| crystal | case | functional | remark | result |
|---|---|---|---|---|
| amorphous InGaZnO4 | In atom (bonded to 6 O; 3.33 Å from the defect) at interstitial H (charge +1; as a hydroxyl; nearest metals In at 2.6 Å, In at 2.6 Å, In at 2.8 Å, Ga at 3.3 Å and In at 3.3 Å) | DFT (r2SCAN) | such values missed their lab check, which had only other elements; a learned potential made the glass | quadrupole coupling C_Q of ¹¹⁵In -206 MHz; field-gradient asymmetry η 0.65 |
| 2H-MoS2:As (P63/mmc, 6.25% S-site substitution, [As] = 2.3×10²¹ cm⁻³) | bulk layered crystal, periodic array of neutral dopants, at the undoped r2SCAN+rVV10 lattice, no spin-orbit coupling | LAK on r2SCAN+rVV10 geometries | the same calculation in HSE06 missed its lab check | optical effective mass along c (undoped host with as many holes in rigid bands) 1.14 m_e; optical effective mass perpendicular to c (undoped host with as many holes in rigid bands) 0.899 m_e |
| argutite (GeO2) | Mg_Ge defect | DD-RSH-CAM | the host's gap may be too wide | transition level above valence band (0/-1) 1.71 eV; transition level below conduction band (0/-1) 3.52 eV; transition level above valence band (-1/-2) 2.04 eV; transition level below conduction band (-1/-2) 3.20 eV |
| SiGe:B (F-43m, N_B = 7.3×10²⁰ cm⁻³, 3.12% of Si sites) | ordered alloy, periodic array of neutral dopants, at the undoped r2SCAN lattice, no spin-orbit coupling | DFT (r2SCAN) | the same calculation in HSE06 missed its lab check | optical effective mass (undoped host with as many holes in rigid bands) 0.317 m_e; unscreened plasma energy (undoped host with as many holes in rigid bands) 1.78 eV |